[r2SCAN] Au4Ga4Sn3 (Immm): unscreened plasma energy of free electrons = 6.53 eV, least unscreened plasma energy over polarisations = 5.42 eV, lowest plasmon = 13.17 eV, plasmonic quality −ε1/ε2 at 633 nm = 1.1, sunlight absorbed by an opaque piece = 20 %, daylight through a 10 nm film = 13 %
[r2SCAN] Y3Ru2Al9 (Immm): unscreened plasma energy of free electrons = 2.42 eV, least unscreened plasma energy over polarisations = 2.11 eV, lowest plasmon = 15.64 eV, sunlight absorbed by an opaque piece = 45 %, daylight through a 10 nm film = 21 %, width of hyperbolic range = 0.00 eV
[r2SCAN] NiAl2 (I4/mcm): unscreened plasma energy of free electrons = 6.99 eV, least unscreened plasma energy over polarisations = 5.42 eV, lowest plasmon = 17.75 eV, plasmonic quality −ε1/ε2 at 633 nm = 0.80, sunlight absorbed by an opaque piece = 31 %, daylight through a 10 nm film = 34 %
[r2SCAN] Sc6Ni2Al (Immm): unscreened plasma energy of free electrons = 1.52 eV, least unscreened plasma energy over polarisations = 1.26 eV, lowest plasmon = 13.48 eV, plasmonic quality −ε1/ε2 at 633 nm = 0.17, sunlight absorbed by an opaque piece = 42 %, daylight through a 10 nm film = 28 %
[r2SCAN] Ca2RuZn6 (P-3m1): unscreened plasma energy of free electrons = 3.73 eV, lowest plasmon = 12.13 eV, plasmonic quality −ε1/ε2 at 633 nm = 0.42, sunlight absorbed by an opaque piece = 34 %, daylight through a 10 nm film = 21 %, width of hyperbolic range = 0.00 eV
[r2SCAN] La3MgZn8 (R3m): unscreened plasma energy of free electrons = 3.24 eV, least unscreened plasma energy over polarisations = 2.68 eV, lowest plasmon = 11.84 eV, plasmonic quality −ε1/ε2 at 633 nm = 0.64, sunlight absorbed by an opaque piece = 29 %, daylight through a 10 nm film = 19 %
[r2SCAN] La3Ge4 (Cmcm): unscreened plasma energy of free electrons = 2.21 eV, least unscreened plasma energy over polarisations = 1.65 eV, lowest plasmon = 13.74 eV, sunlight absorbed by an opaque piece = 47 %, daylight through a 10 nm film = 20 %, width of hyperbolic range = 0.00 eV
[r2SCAN] NbNiSi (Pnma): unscreened plasma energy of free electrons = 2.66 eV, least unscreened plasma energy over polarisations = 2.26 eV, lowest plasmon = 20.99 eV, sunlight absorbed by an opaque piece = 47 %, daylight through a 10 nm film = 21 %, width of hyperbolic range = 0.00 eV
[r2SCAN] La4Mg3Ir2 (P2/m): unscreened plasma energy of free electrons = 2.77 eV, least unscreened plasma energy over polarisations = 2.06 eV, lowest plasmon = 11.92 eV, plasmonic quality −ε1/ε2 at 633 nm = 0.17, sunlight absorbed by an opaque piece = 41 %, daylight through a 10 nm film = 28 %
[r2SCAN] Nb6CuGa (Pm-3): unscreened plasma energy of free electrons = 4.06 eV, lowest plasmon = 19.59 eV, plasmonic quality −ε1/ε2 at 633 nm = 0.31, sunlight absorbed by an opaque piece = 33 %, daylight through a 10 nm film = 17 %, mean interband ε2 from 800 to 2500 nm = 57
[r²SCAN+rVV10] GaZr4S8 (R-3m): unscreened plasma energy of free electrons = 2.11 eV, least unscreened plasma energy over polarisations = 1.00 eV, lowest plasmon = 19.02 eV, sunlight absorbed by an opaque piece = 70 %, daylight through a 10 nm film = 54 %, width of hyperbolic range = 0.13 eV
[r2SCAN] Rh2CuSb (Fm-3m): unscreened plasma energy of free electrons = 5.15 eV, lowest plasmon = 18.55 eV, plasmonic quality −ε1/ε2 at 633 nm = 0.31, sunlight absorbed by an opaque piece = 45 %, daylight through a 10 nm film = 37 %, mean interband ε2 from 800 to 2500 nm = 23